Simulation summary

hydroxylated α-cristobalite SiO2(101) with 4.9 single silanols per nm², reaction O-H* + SiH(NMe2)3 → O-SiH(NMe2)2* + HNMe2 (first ligand exchange), lateral cell area of 1.63 nm²
functional: r²SCAN+rVV10
length of the newly formed Si-O bond in the product: 1.64 angstrom